## La₅SnGe₂ [Fmmm]
HSEsol results
D(E) averaged from about 0.4 eV below to about 0.4 eV above EF: 0.932 states/eV per atom